Simulation summary

* gas-phase protolysis Sc(Me-amd)Cp2 + CH3OH → Sc(Me-amd)(CH3O)Cp + CpH, Me-amd: N,N'-dimethylacetamidinate: ωB97X-D3(BJ) r(Sc–O) for the bond formed in the first product 1.88 angstrom, Mayer bond order (MBO) of the newly formed Sc–O bond in the first product 0.88, Hirshfeld charge of Sc in the first product 0.53 e, H-C bond length in the second product (bond formed by the reaction) 1.11 angstrom, Mayer bond order of the second product's new hydrogen–carbon bond 0.92